Simulation summary

Q: What does SevenNet-l3i5+D3(BJ) (machine-learned potential) give for In<sub>2</sub>Ga<sub>4</sub>PAs<sub>5</sub> (space group Pmm2, #25) (uniaxial [001] strain of -2.4%) (remark: without LO-TO splitting)?
A: The highest zone-center phonon frequency is 350 cm-1.

Q: What does HISS give for GaAlBSb<sub>3</sub> (space group Cm, #8)?
A: The volume is 24.9 Å³/atom.

Task: estimate the DD-r2SCANH result for Ba2HfZrO6 (space group Fm-3m) (at 5 GPa).
Answer: computed smallest direct gap 5.745 eV

Q: What does v2-sregTM give for ordered Cd<sub>0.25</sub>Mg<sub>0.75</sub>Te (space group Pmm2, #25)?
A: The mean electron effective mass is 0.18 m_e.

Q: What does DFT-HSE06 give for ordered PbS<sub>0.25</sub>Se<sub>0.5</sub>Te<sub>0.25</sub> (space group P2/m, #10) (under biaxial strain of -0.8% in the (001) plane)?
A: The computed band gap is 0.54 eV.

Task: estimate the DFT-PBEsol result for Mg<sub>2</sub>CdSe<sub>2</sub>Te (space group Cmc2<sub>1</sub>, #36).
Answer: hole mass (harmonic mean over directions) 0.428 m_e, shear modulus (Hill average) 13.65 GPa, Young's modulus (Hill average) 37.17 GPa, Poisson's ratio (Hill average) 0.361 and longitudinal speed of sound in a polycrystal 3.829 km/s

Task: estimate the DFT (LDA) result for Ga3Al2Bi5 (space group I-4m2).
Answer: volume 30.7 Å³/atom

Q: What does DFT-r2SCAN give for Sc3In2GaN6 (space group P3m1)?
A: The mean electron effective mass is 0.22 m_e.